Calculated properties

- orthorhombic NaInSb4 (F222, #22), (010) facet: r2SCAN+rVV10 ionization potential 3.57 eV